First-principles data

W2TaSnS8 (space group P-6m2) / rev-vdW-DF2 / formation energy -0.77 eV/atom